- a 5-atom Mo cluster on bare β-Mo2N(001), lowest form found, unreacted with the surface: r2SCAN+rVV10 (remark: this method missed its lab check; rests on an intact structure that is metastable against reacting with the surface; the slab's magnetism may be an artefact) fragmentation energy into adsorbed clusters of 3 and 2 atoms 1.98 eV
- a 5-atom Ta cluster on bare TaC(100), lowest form found, unreacted with the surface: r2SCAN+rVV10 (remark: this method missed its lab check; rests on an intact structure that is metastable against reacting with the surface) fragmentation energy into adsorbed clusters of 3 and 2 atoms 2.97 eV
- Mo_5 cluster on the bare CoSi2(111) surface, Si-Co-Si trilayer termination, lowest-energy structure found, unreacted with the surface: r2SCAN+rVV10 (remark: this method missed its lab check; a much lower form may have been missed; a larger cell may hold a lower, longer shape; rests on an intact structure that is metastable against reacting with the surface) fragmentation energy into adsorbed clusters of 3 and 2 atoms 1.42 eV
- a 5-atom Ru cluster on monolayer MoSe2, lowest form found, unreacted with the surface: GGA-PBEsol (remark: the same calculation in r2SCAN+rVV10 missed its lab check; rests on an intact structure that is metastable against reacting with the surface) fragmentation energy into adsorbed clusters of 3 and 2 atoms 3.60 eV
- adsorbed Ru cluster of 5 atoms on alpha-cristobalite SiO2 (101) having 4.9 NH2 sites per nm², lowest-energy structure found, unreacted with the surface: rev-vdW-DF2 (remark: the same calculation in r2SCAN+rVV10 missed its lab check; may include a change of the surface itself; rests on an intact structure that is metastable against reacting with the surface; the surface is metastable, as it has a lower form) fragmentation energy into adsorbed clusters of 3 and 2 atoms 4.59 eV
- Co_5 cluster supported on a WS2 monolayer, lowest-energy structure found, unreacted with the surface: rev-vdW-DF2 (remark: the same calculation in r2SCAN+rVV10 missed its lab check; rests on an intact structure that is metastable against reacting with the surface) fragmentation energy into adsorbed clusters of 3 and 2 atoms 1.19 eV
- a 5-atom Au cluster on bare Si(100), with buckled dimers (p(2×2)), lowest form found, unreacted with the surface: r2SCAN+rVV10 (remark: this method missed its lab check; rests on an intact structure that is metastable against reacting with the surface) fragmentation energy into adsorbed clusters of 3 and 2 atoms 0.23 eV
- 5-atom Cu cluster on bare bixbyite In2O3(111), lowest-energy structure found, unreacted with the surface: GGA-PBEsol (remark: the same calculation in r2SCAN+rVV10 missed its lab check; rests on an intact structure that is metastable against reacting with the surface) fragmentation energy into adsorbed clusters of 3 and 2 atoms 0.86 eV
- Mo_5/TiC(100) (clean surface), lowest-energy structure found, unreacted with the surface: GGA-PBEsol (remark: the same calculation in r2SCAN+rVV10 missed its lab check; rests on an intact structure that is metastable against reacting with the surface) fragmentation energy into adsorbed clusters of 3 and 2 atoms 2.38 eV
- a 5-atom Fe cluster on monolayer WSe2, lowest form found, unreacted with the surface: rev-vdW-DF2 (remark: the same calculation in r2SCAN+rVV10 missed its lab check; rests on an intact structure that is metastable against reacting with the surface) fragmentation energy into adsorbed clusters of 3 and 2 atoms 2.80 eV
- Mo5 cluster on Ti(0001), lowest-energy structure found, unreacted with the surface: GGA-PBEsol (remark: the same calculation in r2SCAN+rVV10 missed its lab check; rests on an intact structure that is metastable against reacting with the surface; the program warned about an electronic state; the slab's magnetism may be an artefact) fragmentation energy into adsorbed clusters of 3 and 2 atoms 1.12 eV
- a 5-atom W cluster on monolayer MoTe2, lowest form found, unreacted with the surface: GGA-PBEsol (remark: the same calculation in r2SCAN+rVV10 missed its lab check; rests on an intact structure that is metastable against reacting with the surface) fragmentation energy into adsorbed clusters of 3 and 2 atoms 6.33 eV
- Ru_5/RuO2(110) (clean surface), lowest-energy structure found, unreacted with the surface: GGA-PBEsol (remark: the same calculation in r2SCAN+rVV10 missed its lab check; rests on an intact structure that is metastable against reacting with the surface; the slab's magnetism may be an artefact) fragmentation energy into adsorbed clusters of 3 and 2 atoms 2.17 eV